Formula & Space group & Case & Method & Remark & Result \\
\hline
α-quartz SiO2(10-10) with 7.6 vicinal silanols per nm² & - & etch step (*O)SiF3 + HF(g) + NH3(g) → *OH + NH3(g) + SiF4(g) (HF breaking the last Si-O back bond, with NH3 as the proton's relay; once the site has reacted with 2 HF), 1.31 nm² cell & transition-state theory on RPBE//r²SCAN+rVV10 & r2SCAN+rVV10 missed its lab check on barriers; a higher saddle may lie on the way; a proton is already shared or passed in the adsorbed state & log₁₀[k(25 °C)/s⁻¹] for reaction from the adsorbed complex -11.6; log₁₀[k(250 °C)/s⁻¹] for reaction from the adsorbed complex -1.1; log₁₀[k(600 °C)/s⁻¹] for reaction from the adsorbed complex 4.4 \\
CoSi$_2$ & Fm$\bar{3}$m & chemical (antisite) disorder, Bragg–Williams S = 0.74 (1 perfect order, 0 complete disorder), ferromagnetic initial moments, no thermal vibrations, orientationally averaged, spin-up and spin-down channels conducting in parallel & r²SCAN + Kubo-Greenwood on PBEsol geometries & not checked against measurements; spin mixing could raise it; not fully relaxed; this functional tends to overestimate metals' moments & residual (zero-temperature) resistivity 146 uOhm cm \\
F⁻/NH$_4$⁺-driven aqueous cleavage of the Si-O bond in the SiO_xN_y model cluster Si(NH$_2$)(OH)$_2$-OSiH$_3$ & - & extra explicit H2O: 3, etchant: 1 mol/L, preassociated, mechanism: associative & LC-ωPBE-D3(BJ)/SMD//B3LYP-D4 & this method missed its lab check & maximum Gibbs energy rise from the reactants or any minimum to a later transition state at 25 °C 63.0 kJ mol⁻¹; log10(k$_{Eyring}$/s⁻¹) per bond at 25 °C with 1 mol/L pre-associated etchant 1.8 \\
Pd at a Σ = 5 (001) twist boundary in fcc Cu & - & lowest-energy site, one solute atom per 0.64 nm² & r2SCAN & - & distance from the Pd solute to the nearest Cu atom 2.64 Å; Bader charge of the Pd solute -0.36 e; atomic volume of the Pd solute (Voronoi) 13.5 Å3 \\
amorphous In-Ga oxide (In:Ga = 2:1) & - & In atom (bonded to 4 O at 2.03 to 2.13 Å), defect-free, quenched sample 7 & HSE06 on r²SCAN geometries & such values missed their lab check, which had only other elements; a learned potential made the glass & ¹¹⁵In C_Q -175 MHz \\
hydroxylated (0001) surface of wurtzite ZnO with 5.6 bridging OH groups per nm² & - & Cl atom (in ClH2Si; bonded to Si) of reacted SiH2Cl2 (split into ClH2Si (on O) and Cl (on Zn)), adsorbate coverage of 0.92 per nm² & r²SCAN on r²SCAN+rVV10 geometries & the slab has an unscreened polarization field; other products may be lower & net Bader charge of the chlorine atom in the ground state -0.79 e; Bader charge of Cl with the core hole (hole charge included) -0.01 e; number of electrons gained by the adsorbate on core-hole formation from Bader analysis, which overestimates the charge transfer 0.16 \\
carbon substituting for oxygen together with added hydrogen near the amorphous Al$_2$O$_3$/amorphous InGa$_3$Zn$_2$O$_8$ interface & - & 1.8 Å into the a-InGa$_3$Zn$_2$O$_8$ from interface 1 & HSE06 & one site in one model; the passivant doesn't stay bonded at the defect; its depth differs with its charge & spin-only total magnetic moment of the supercell, charge state +3 0.00 μ_B \\
reaction Ru(cyclo[CH2CHCHCHCHCH])(cymene)* → Ru(cymene)* + cyclo[CH2CHCHCHCHCH]* on Ru(10-11) & - & cymene: p-cymene & harmonic transition-state theory on rev-vdW-DF2 & this method missed its lab check on barriers; only an estimate, as no saddle converged & log10 of the site-normalized backward rate constant in s⁻¹ at unit coverages, 300 °C 7.6 \\
a-InGaZnO (In:Ga:Zn = 2:1:3) & - & O atom (bonded to 3 In and 1 Zn; 3.17 Å from the defect) at an O vacancy holding two H (charge +2; as one H on metal and a hydroxyl; the missing O was bonded to 2 In and 2 Zn; nearest metals In at 2.1 Å, In at 2.2 Å, Zn at 2.6 Å, Zn at 3.1 Å and Zn at 3.2 Å) & LAK on r²SCAN geometries & such values missed their lab check; a learned potential made the glass & ¹⁷O QCC (C_Q) 1.97 MHz \\
α-Al$_2$O$_3$ & - & Zn substitutional on Al neighboring a Hf substitutional on Al, ground-state configuration in each charge state & DD-r²SCAN & not checked against measurements & lowest eigenvalue of the elastic dipole tensor in charge state 0 (positive for lattice expansion) 22.3 eV; P$_2$ (q = 0), elastic dipole tensor eigenvalue with P$_1$ ≤ P$_2$ ≤ P$_3$ (positive for expansion) 29.0 eV; largest eigenvalue of the defect force-dipole tensor at charge 0 (positive when the defect expands the lattice) 29.0 eV \\
single As vacancy near where Al$_2$O$_3$ meets the Ga-terminated (001) face of GaAs & - & at 1.7 Å into GaAs off interface 1, the cation-terminated GaAs (001) upper face bordering Al$_2$O$_3$, with bonds to 4 Ga & r2SCAN & one site in one model; the defect moves or rebonds away from this site; includes a wider rearrangement of the stack; a lower state of another sort isn't counted; not converged with the cell's size; the same calculation in HSE06 missed its lab check & ε(+1/-1) − E$_{VBM}$, GaAs 0.65 eV \\
rutile GeO$_2$ (P42/mnm) doped with W on 2.08% of the Ge sites (7.5×10²⁰ cm⁻³) & - & periodic array of neutral dopants, at the undoped r2SCAN lattice, site symmetry mmm & r2SCAN & not checked against measurements; another form is close in energy, and other methods may prefer it; dopant states pin the Fermi level, so the carrier count is an estimate & SOC-induced change in E$_F$ − E$_{CBM}$ (undoped host, rigid-band approximation, same electron concentration) 0.000 eV \\
bixbyite In$_2$O$_3$ & - & Si substitutional on O, charge state +4, Si relaxed off-center, resembling an interstitial–vacancy pair & r2SCAN & - & shortest Si–O distance among the neighbors of Si and of its initial site 1.61 Å; Si–O bond-stretching force constant (closest O atom among the neighbours of Si and of its original site) 27.6 eV/Å²; interatomic distance from Si to its 2nd nearest O among the neighbours of Si and of its original site 1.62 Å; spring constant for stretching between silicon and the 2nd closest oxygen atom adjacent to it or to its initial position 25.5 eV/Å²; 3rd shortest Si–O distance, counting neighbors of Si and of its unrelaxed position 1.64 Å; Si–O stretching force constant for the 3rd nearest O among the neighbors of Si and of its initial site 23.5 eV/Å² \\
amorphous indium-gallium oxide (1:2 In:Ga) & - & In atom (neighbours O at 2.09, 2.10, 2.14, 2.26 and 2.35 Å; nearest metal Ga at 3.08 Å; 2.47 Å from the defect) at an O vacancy holding one H (charge 0; as H on metal; the missing O was bonded to 1 In and 2 Ga; nearest metals Ga at 1.8 Å, Ga at 1.9 Å, In at 2.5 Å, In at 3.3 Å and Ga at 3.4 Å) & HSE06 on r²SCAN geometries & a learned potential made the glass; this form is never the stable one in HSE06 & s contribution to the local spin moment in the PAW sphere 0.025 electrons; p-electron spin moment of the atom within its PAW sphere 0.030 electrons; local d spin magnetization in the PAW sphere 0.011 electrons \\
pristine (110) facet of InP & - & reaction Sb(CH3)3(g) → Sb(CH3)2* + CH3* (dissociative adsorption; Sb(CH3)2 goes to the P atom and CH3 to the In atom) at two bonded surface atoms (bare In and bare P), 1.47 nm² surface cell & HSE06-D3(BJ)//r²SCAN+rVV10 & r2SCAN+rVV10 missed its lab check on barriers; a higher saddle may lie on the way & activation energy E$_a$ measured from the adsorbed state 2.00 eV; energy of the transition state with respect to the infinitely separated reactants 0.64 eV; reverse barrier 2.18 eV \\
Ta2AlC & P63/mmc & Na on Ta's site & r2SCAN & not checked against measurements & dissolution energy of Na with elemental bulk Na and Ta as reference states 2.99 eV \\
hydroxylated monoclinic HfO2(001), with 7.6 bridging OH per nm² & - & reaction O-H* + Zr(NMe2)4 → O-Zr(NMe2)3* + HNMe2 (first ligand exchange), 1.06 nm² cell & HSE06-D3(BJ)//r²SCAN+rVV10 & - & theoretical electronic gap of the thin slab model with its surface states prior to the reaction step 5.93 eV; highest occupied level of the slab relative to the vacuum level before the reaction -7.85 eV; E$_{LUMO}$ − E$_{vac}$ of the slab before reaction -1.92 eV; theoretical band gap of the thin slab after the reaction step (surface states included, any gas-phase product removed) 4.17 eV; highest occupied level of the slab relative to the vacuum level after the reaction and removal of any gaseous product -5.68 eV; vacuum-referenced LUMO level of the slab after the step and desorption of any gaseous product -1.51 eV \\
amorphous HfSiO4 & - & reaction Si-O + HBr → Si-Br + H-O of one molecule with one Si-O bond, at one 1.61 Å bond picked for a low transition state, with the attacked Si bonded to 4 O, and the leaving O to 1 Si and 1 Hf at an angle of 109° to the bond & r²SCAN+rVV10 & barely checked against measurements; a learned potential made the glass; other bonds change too; probably about 0.2 eV too low, to judge by coupled cluster on molecules; the search is unsure in glasses with a metal; the molecule is no longer intact at the start; the attacked bond doesn't fully break; a higher saddle may lie on the way & activation energy E$_a$ from the lowest-energy pre-reaction state at the bond 0.55 eV \\
amorphous Ga2O3 & - & O atom (bonded to 3 Ga; 2.44 Å from the defect) at interstitial H (charge -1; as H on metal; nearest metals Ga at 1.6 Å, Ga at 1.9 Å, Ga at 2.9 Å, Ga at 3.0 Å and Ga at 3.4 Å) & LAK on r²SCAN geometries & such values missed their lab check; a learned potential made the glass; usually not the lowest form at this charge; includes a lasting rearrangement of the glass & ¹⁷O QCC (C_Q) 6.00 MHz \\
amorphous indium-gallium oxide (1:1 In:Ga) & - & O atom (bonded to 3 In and 1 Ga; 3.17 Å from the defect) at an O vacancy holding one H (charge +1; as H on metal; the missing O was bonded to 2 In and 2 Ga; nearest metals Ga at 1.6 Å, In at 2.2 Å, In at 2.3 Å, Ga at 2.6 Å and Ga at 3.6 Å) & LAK on r²SCAN geometries & such values missed their lab check; a learned potential made the glass & ¹⁷O QCC (C_Q) 1.73 MHz \\
reactant complex of the gas-phase oxidative addition Ru(tmm)(CO)2 + Cl2 → Ru(tmm)Cl2(CO)2 & - & singlet; tmm: trimethylenemethane & PW6B95-D3(BJ)//ωB97X-D3(BJ) & not checked against measurements & H(298 K) − ΣH(free reactants, 298 K) -65.9 kJ mol⁻¹ \\
N on O's site in amorphous Ga-Zn oxide (Ga:Zn = 1:1) & - & at an O site originally bonded to Ga at 1.85 Å, Ga at 1.86 Å, Ga at 1.87 Å & DD-PBE0 & a learned potential made the glass; not checked against measurements, and a related check on crystals missed; a single hole may be bound too weakly; one site in one model & E$_c$ − ε(0/+1) 2.07 eV; E$_c$ − ε(−1/0) 1.76 eV; ε(0/+1) − E$_v$ 2.34 eV; ε(−1/0) − E$_v$ 2.65 eV \\
clean (111) surface of Pt & - & reaction NMe2* + H* → HNMe2 (ligand's removal by adsorbed hydrogen; following HNMe2 → NMe2* + H*), surface cell area 1.07 nm² & r²SCAN+rVV10 & not checked against measurements; its electronic state is in doubt & reaction energy ΔE$_r$ to the isolated products 1.05 eV; surface reaction energy excluding product desorption -0.65 eV; ΔE$_{des}$ of the gaseous product 1.70 eV \\
gaseous TiCl3(Me-amd) & - & name: trichloro(N,N'-dimethylacetamidinato)titanium & binary-encounter-Bethe (BEB) theory on Hartree-Fock orbitals with an ωB97M-V threshold & not checked against measurements & σ$_{ion}$ (total, electron impact, 10 eV) 0.182 Å²; σ$_{ion}$ (total, electron impact, 12 eV) 0.567 Å²; σ$_{ion}$ (total, electron impact, 15 eV) 2.86 Å²; σ$_{ion}$ (total, electron impact, 20 eV) 8.32 Å²; σ$_{ion}$ (total, electron impact, 30 eV) 16.5 Å²; σ$_{ion}$ (total, electron impact, 50 eV) 23.5 Å² \\
a-InGaZnO (In:Ga:Zn = 4:1:1) & - & O atom (bonded to 4 In; 2.95 Å from the defect) at an O vacancy (charge 0; the missing O was bonded to 3 In; nearest metals In at 1.7 Å, In at 2.1 Å, In at 2.5 Å, In at 3.1 Å and In at 3.1 Å) & HSE06 on r²SCAN geometries & such values missed their lab check; a learned potential made the glass; it may ionize in a larger cell; the sign means little, as η is near 1 & ¹⁷O QCC (C_Q) -2.22 MHz \\
Sn-doped tetragonal Hf$_{0.5}$Zr$_{0.5}$O$_2$ (P42/nmc) with 6.25% of the cation sites substituted & - & epitaxial constraint: polar phase (111), biaxial strain 0%, orientation of lowest energy for this phase, 1 SQS, Hf$_{15}$Zr$_{15}$Sn$_2$O$_{64}$ & LDA & the same calculation in r2SCAN+rVV10 missed its lab check & energy referenced to the polar Pca21 film 38.7 meV per formula unit \\
cubic Y2O3 & Ia-3 & Hf on Y's site next to a vacancy of Y, charge -1, spin 1/2, on the Y site with 6 O at a mean 2.28 Å and the Y site with 6 O at a mean 2.28 Å, about C1 symmetry, nucleus: O with 3 Y at 2.28 to 2.40 Å, with the most spin & HSE06 & this charge is never the stable one & isotropic ¹⁷O hyperfine constant A$_{iso}$ -40.5 MHz; anisotropic part b of the ¹⁷O hyperfine interaction (A∥ = a$_{iso}$ + 2b) -126 MHz; ¹⁷O quadrupolar coupling constant C$_Q$ -16.0 MHz; EFG asymmetry (V$_{xx}$ − V$_{yy}$)/V$_{zz}$ 0.03; spin density integrated over the atom's Voronoi cell 0.887 electrons; atomic s spin population ρ$_s$ (PAW sphere) 0.012 electrons \\
Ir(hfac)(CO)$_2$* → Ir(hfac)(CO)* + CO* on Ir(211) at 2.2 B per nm² precoverage & - & 1.82 nm² cell, hfac: hexafluoroacetylacetonate & RPBE//rev-vdW-DF2 & - & E$_{TS}$ − E$_{IS}$, with the adsorbed reactant as initial state 0.40 eV; transition-state energy relative to the gas-phase reactant -1.22 eV \\
Cu on a Si site at the Si-terminated NiSi$_2$(111)/Ti-terminated TiN(111) coincidence interface & - & solute on the most compressed Si site, one per 0.88 nm², 7:12 cell match, 10.9° rotation, TiN strain -2.8% and -2.8% & r2SCAN & not checked against measurements; an idealized interface, with no sites tried inside the TiN & impurity segregation energy with respect to a substitutional lattice site in bulk NiSi$_2$ (negative if bound) 0.57 eV \\
single Rh atom adsorbed on monolayer 1T-PtSe$_2$ & - & - & PBEsol & the same calculation in r2SCAN+rVV10 missed its lab check on metal adatoms & energy of adsorption from the free atom (negative for stable adsorption) -3.863 eV \\
reaction Rh(CH2CHCHCH2)(Cp)* → Rh(CH2CHCHCH)(Cp)* + H* on Rh(111) precovered with 5.7 NH per nm² & - & 1.57 nm² surface supercell & rev-vdW-DF2 & this method missed its lab check on clean surfaces' barriers & transition-state energy relative to the gas-phase reactant -0.19 eV \\
4H-SiC & P6$_3$mc & Al substitutional on Si neighboring an Al substitutional on Si, 4H polytype, charge -1, spin 1/2, on the hexagonal site of Si and the hexagonal site of Si, about Cs symmetry, nucleus: Si with 4 C at 1.85 to 1.90 Å, 3.57 Å from the atom with the most spin, mean of 4 alike & r²SCAN on HSE06 geometries & - & spin density integrated over the atom's Voronoi cell -0.001 electrons \\